Calculated properties

According to r2SCAN, PrNiGe2 (Cmcm) has a free-carrier plasma frequency of 4.38 eV, a √⟨v_F²⟩ of 5.69 ×10⁵ m/s, a λ × ρ0 of 15.7 ×10⁻¹⁶ Ω m², a lowest free-carrier plasma energy of 3.47 eV, a largest intraband plasma frequency of 4.82 eV and a ρ0λ along the best axis of 13.3 ×10⁻¹⁶ Ω m².
At the r2SCAN level, Al₃Sc₅Y (P6₃/mcm, No. 193) shows an Y 4d PDOS per atom integrated over occupied states of 2.2, an occupied Y 4d band center relative to the Fermi level of -1.54 eV, a Sc 3d PDOS per atom integrated over occupied states of 1.8, an occupied Sc 3d band center relative to the Fermi level of -1.25 eV, an Al 3p PDOS per atom integrated over occupied states of 2.7 and an occupied Al 3p band center relative to the Fermi level of -1.76 eV.
According to r2SCAN, Pd₇La₃Sb₄ (C2/m, No. 12) has a Sb 5s PDOS per atom integrated over occupied states of 1.5, an occupied Sb 5s band center relative to the Fermi level of -9.79 eV, a Sb 5p PDOS per atom integrated over occupied states of 3.5 and an occupied Sb 5p band center relative to the Fermi level of -3.16 eV.
At the r2SCAN with spin–orbit coupling level, C12H16CdN2O8 (C2/m) shows a VB spin splitting of 0.00 meV, a valence-band linear Rashba/Dresselhaus spin-splitting coefficient of 0.00 eV Å, a spin-splitting energy ΔE (CB) of 0.00 meV and a conduction-band spin-splitting constant α of 0.00 eV Å.
At the r2SCAN level, Hg₂AgF₆ (P4₂/mnm, No. 136) shows a ΔE_hull of 56 meV/atom, a cohesive energy per atom of 2.47 eV/atom, a ρ_calc of 7.24 g cm⁻³ and a formation energy with SOC of -1.456 eV/atom.
According to r2SCAN, Sc8InGa2 (Immm) has a ρ_calc of 4.18 g cm⁻³.
At the r2SCAN shifted to the HSE06 gap level, pyrochlore Ru₂Cd₂O₇ shows a static refractive index n(0) of 3.22, an electronic part of the relative permittivity (εel) of 10.4, a refractive index at 589 nm of 4.57, a photon energy at which the direct absorption coefficient reaches 1 μm⁻¹ of 1.68 eV, a calculated absorption edge offset above Eg of 0.19 eV and a photon energy at which the direct absorption coefficient reaches 10 μm⁻¹ of 1.96 eV.
According to HSE06, BiCaO₃ (C2/c, No. 15) has a calculated band gap Eg of 1.9 eV.
At the r2SCAN level, PdZnAgF₆ (C2/c, No. 15) shows a stiffness coefficient c44 of 18.9 GPa, a stiffness coefficient c55 of 14.9 GPa, a stiffness coefficient c66 of 14.0 GPa, a stiffness coefficient c15 of -3.1 GPa, a stiffness coefficient c25 of 8.9 GPa and a stiffness coefficient c35 of 0.4 GPa.
According to HSE06, NaYSiS4 (P21/m) has a calculated band gap Eg of 3.4 eV.
At the r2SCAN level, Cs₂Zn(SO₄)₂·6H₂O Tutton's salt shows a cell volume per atom of 12 Å3/atom.
According to r2SCAN, AlInHf₄N₂ (P6̄m2, No. 187) has a position of the reflectivity dip of 560 nm and a reflectance at the dip of 47 %.
At the r2SCAN level, Mn2RhN (R-3m) shows a magnetic moment per atom of 0.0 μB/atom.
According to r2SCAN, Ti₅SiB₂ (I4/mcm, No. 140) has a bulk modulus of 162 GPa.
According to HSE06, In2SnTeO8 (Cmmm) has a calculated minimum vertical gap between the valence and conduction bands of 2.45 eV, a calculated band gap with SOC of 2.45 eV and a calculated direct band gap with SOC of 2.45 eV.
At the r2SCAN level, NiZr₂Hf (Cmcm, No. 63) shows a reflectance (λ = 450 nm) of 55 %, a reflectance (λ = 550 nm) of 58 %, a reflectance (λ = 633 nm) of 60 % and a reflectance (λ = 650 nm) of 61 %.
At the r2SCAN+rVV10 level, Cd₄RbAs₂P (R3̄m, No. 166) shows a colour parameter L* of 63, an a* of 4, a colour coordinate b* of -7 and a C* (CIELAB color) of 8.
According to r2SCAN, TiAg2 (P4/nmm) has a colour parameter L* of 87, an a* of -2, a colour coordinate b* of 1 and a C* (CIELAB color) of 3.
At the r2SCAN+rVV10 level, RbYSeS (P63mc) shows a calculated minimum vertical gap between the valence and conduction bands of 3.10 eV.
At the r2SCAN level, CuPd₇ (Fm3̄m, No. 225) shows a 400–700 nm absorption cross section per volume of a sphere in water in the small-particle limit of 16 μm²/μm³ and a 700–1350 nm absorption cross section per volume of a sphere in water in the small-particle limit of 3.0 μm²/μm³.
According to r2SCAN+rVV10 shifted to the HSE06 gap, Sr₂TeAt₂ (P3̄m1, No. 164) has a static refractive index n(0) of 2.14, an electronic part of the relative permittivity (εel) of 4.59, a refractive index at 589 nm of 2.26, a Δn (long-wavelength limit) of 0.003, a birefringence at 589 nm of 0.006 and a νd of 13.
At the r2SCAN+U+rVV10 level, Cu2PtF6 (C2/c) shows a site-resolved magnetic moment (Cu) of 0.68 Bohr magnetons.
According to r2SCAN+rVV10, Ba₆N₃Te (P2₁/m, No. 11) has a mean net atomic charge of Ba from Bader analysis of 1.14 e, a mean net atomic charge of N from Bader analysis of -1.81 e and a mean net atomic charge of Te from Bader analysis of -1.43 e.
At the r2SCAN level, ZnBaKF₆ (P312, No. 149) shows a formation energy per atom of -2.9 eV/atom.